Computed values

When a neutral Pd-on-Ag antisite in Pd2AgSn2 in P3m1, #156 (30-atom cell) is calculated with rev-vdW-DF2, the DOS near E_F (about ±0.4 eV) is 0.342 states/eV per atom.